Simulation summary

In4AlSb5 (I-4); r2SCAN meta-GGA; hole mass (harmonic mean over directions) 0.068 m_e
Ba2SrWO6 (I4/m, No. 87); r2SCAN meta-GGA (remark: doubtful); hole mass (harmonic mean over directions) 3.279 m_e
Ga2Al2P3N (R3m); DFT (PBEsol) (remark: doubtful: the gap is so narrow that the bands may be inverted); hole mass (harmonic mean over directions) 0.237 m_e
RbClF (I4/mmm, No. 139); mBJ (remark: doubtful); hole mass (harmonic mean over directions) 6.223 m_e
Pb2HgS2Se (P-3m1, No. 164); r2SCAN meta-GGA; hole mass (harmonic mean over directions) 0.533 m_e
Ag2CdGeS2Se2 (C2, No. 5); r2SCAN meta-GGA; hole mass (harmonic mean over directions) 0.292 m_e; highest zone-centre vibration of the computed cell 360.3 cm⁻¹
MgAg2SiSe2S2 (Pc, No. 7); r2SCAN meta-GGA; hole mass (harmonic mean over directions) 0.959 m_e; shear modulus (Hill average) 15.91 GPa; Young's modulus (Hill average) 43.45 GPa; highest zone-centre vibration of the computed cell 512.2 cm⁻¹; energy of mixing from MgAg2SiSe4 and MgAg2SiS4 in the Pmn21 structure 4.062 meV/atom; Poisson's ratio (Hill average) 0.366
La2Ti2O7 (C2/m, No. 12); DFT (PBEsol) (remark: doubtful); hole mass (harmonic mean over directions) 1.543 m_e
B4As3P (P-43m, No. 215); DFT-LDA; hole mass (harmonic mean over directions) 0.256 m_e; shear modulus (Hill average) 141.5 GPa; Young's modulus (Hill average) 326.0 GPa; highest zone-centre vibration of the computed cell 762.4 cm⁻¹; energy of mixing from BP and BAs in the F-43m structure 9.865 meV/atom; Poisson's ratio (Hill average) 0.152
ScGa5N6 (P3m1, No. 156); TM; hole mass (harmonic mean over directions) 0.531 m_e
Ge2Y2S5 (P-3m1, No. 164); DFT-LDA; hole mass (harmonic mean over directions) 0.683 m_e; shear modulus (Hill average) 26.01 GPa; Young's modulus (Hill average) 66.53 GPa; elastic constant C11 116.6 GPa; elastic constant C12 30.80 GPa
ScIn2N3 (Cmc21, No. 36); r2SCAN meta-GGA; hole mass (harmonic mean over directions) 0.791 m_e